Compound & Space group & Case & Theory & Result \\
\hline
orthorhombic LaIr₂Si (lanthanum iridium silicide) & Cmcm, orthorhombic & (001) slab, LaIr₂Si termination above LaIr₂Si & r²SCAN & shift of the outer La atoms toward the vacuum, relative to the slab midplane -0.07 angstrom; shift of the outer Si atoms toward the vacuum, relative to the slab midplane 0.10 angstrom \\
Li3PrSb2 & P-3m1 & (01-11) surface, ending in half a plane of Li over Li and Sb & r²SCAN & shift of the outer Li atoms toward the vacuum, relative to the slab midplane -0.53 angstrom \\
monoclinic BaP₂ (barium phosphide) & P2₁/c, monoclinic & (10-1) slab, a half-occupied layer of Ba termination above Ba and P & r²SCAN+rVV10 & shift of the outer Ba atoms toward the vacuum, relative to the slab midplane -0.24 angstrom \\
AgCu2PSe4 & I-42m & (101) surface, ending in half a plane of Ag over Se & r²SCAN & shift of the outer Ag atoms toward the vacuum, relative to the slab midplane -1.06 angstrom \\
orthorhombic LaGe₅ (lanthanum germanide) & Immm, orthorhombic & (103) slab, LaGe₅ termination above LaGe₅ & r²SCAN & shift of the outer La atoms toward the vacuum, relative to the slab midplane -0.16 angstrom \\
monoclinic CrP₂ (chromium phosphide) & C2/m, monoclinic & (001) slab, P termination above Cr & r²SCAN & shift of the outer P atoms toward the vacuum, relative to the slab midplane -0.44 angstrom \\
C12H12HoNaO12 & C2221 & (021) surface, ending in HO (out of CHO2) over O, half a plane of O, CO (out of CHO2) and C2H2 & r²SCAN+rVV10 & shift of the outer H atoms toward the vacuum, relative to the slab midplane 0.54 angstrom; shift of the outer O atoms toward the vacuum, relative to the slab midplane 0.09 angstrom \\
orthorhombic CoGe₂ (cobalt germanide) & Cmce, orthorhombic & (201) slab, Ge termination above Co₂Ge₂ & r²SCAN & shift of the outer Ge atoms toward the vacuum, relative to the slab midplane -0.07 angstrom \\
cubic Ca₃PI₃ & I4₁32, cubic & (310) slab, a half-occupied layer of I termination above Ca & r²SCAN+rVV10 & shift of the outer I atoms toward the vacuum, relative to the slab midplane 0.09 angstrom \\
orthorhombic Zr₄GeN₂ & Cmcm, orthorhombic & (130) slab, Ge termination above Zr & r²SCAN & shift of the outer Ge atoms toward the vacuum, relative to the slab midplane 0.22 angstrom \\
trigonal TbAl₂Si₂ (terbium aluminum silicide) & P-3m1, trigonal & (10-11) slab, Al termination above Si & r²SCAN & shift of the outer Al atoms toward the vacuum, relative to the slab midplane -0.43 angstrom \\
weberite-type La₃NbO₇ & Pnma, orthorhombic & (010) slab, La termination above 2 O & r²SCAN & shift of the outer La atoms toward the vacuum, relative to the slab midplane -0.30 angstrom \\